First-principles data

MgZrSb [P4/nmm], pair: Mg Zr
functional: PET-MAD scaled to r²SCAN, in a cluster expansion on structures that the potential relaxed and DFT didn't
remark: or higher
disordering temperature by a learned potential's cluster expansion, scaled to DFT: 4000 K
temperature of full disorder by a learned potential's cluster expansion, scaled to DFT: 4000 K

AgCuRh2O4 [R-3m], pair: Ag Cu
functional: PET-MAD scaled to r²SCAN+U, in a cluster expansion on structures that the potential relaxed and DFT didn't
remark: for two elements that lie mostly apart
disordering temperature by a learned potential's cluster expansion, scaled to DFT: 990 K
temperature of full disorder by a learned potential's cluster expansion, scaled to DFT: 1070 K